DFT results

barite-type KO4Cl(001) surface, slab thickness = 10.9 Å by PBE => calculated band gap 5.8 eV; vs experiment: bulk KO4Cl (Pnma): band gap 6.0 eV (approximate value)
Ga4AsP3 (P-43m) by PET-MAD-S 1.6 (machine-learned potential) => mixing energy relative to GaP and GaAs in the F-43m structure 7.842 meV per atom
orthorhombic CoP by PBE => electronic density of states near the Fermi level (within about 0.2 eV) 0.509 states/eV per atom
NiBrI (R3m) by vdW-DF => largest on-site spin moment 1.304 μ_B
Zr2SiGe (Pmn21) by r²SCAN+D3(BJ) => cell volume per atom 18 Å³/atom
Si5C3, nanosheet by r2SCAN => electron affinity χ 3.3 eV
chalcopyrite GaAgTe2(110) surface, slab thickness = 8.9 Å by PBEsol => surface energy 0.3 J/m2
SnSiC2 (P3m1) by PW91 => calculated largest energy gap near the Fermi level 1.152 eV, calculated occupied-unoccupied gap 1.152 eV
CaF2 (Fm-3m), neutral fluorine vacancy defect, 48-atom simulation cell by PBEsol => mean outward relaxation of the nearest neighbours around the defect 0.032 Å, maximum host-atom displacement Δr_max 0.032 Å
W2RbO6 (Fd-3m) by LDA => formation energy from the elements -2.5 eV/atom
Sn4S5Te3 (Cm) by PBE+D3(BJ) => unit-cell parameter a 25.29 Å, cell length b 3.804 Å, length of lattice vector c 6.605 Å, ∠(a, c) of the conventional cell 103.2 °
PtTe (R-3m), bismuth replacing tellurium, 1 in every 14 substituted by r²SCAN+D3(BJ) (remark: doubtful) => energy of substitution 0.4 eV
HfS2, nanosheet by PBE => electron affinity χ 5.2 eV
wurtzite InN(11-20) surface, slab thickness = 5.3 Å by vdW-DF-cx => E_vac − E_VBM 5.1 eV
wurtzite SiC(10-10) surface, slab thickness 16.1 Å, H-passivated by PBE => E_vac − E_VBM 4.9 eV
SnGeSi6O16 (C2) by SCAN => calculated band gap 4.6 eV